First-principles data

Ba$_{3}$InSe$_{4}$Br in No. 140, bromine on the selenium site (Br$_{\mathrm{Se}}$) / hybrid DFT (HSE06) / transition level (-/+) above E$_{v}$ 2.44 eV / transition level (-/+) below E$_{c}$ 0.71 eV